First-principles data

Compound	Space group	Case	Method	Ionization potential [eV]
InGaN₂	Pmc2₁, orthorhombic	(110) surface plane, terminated by InGaN₂ over InGaN₂, from the bulk band edges	DFT-HSE06	5.77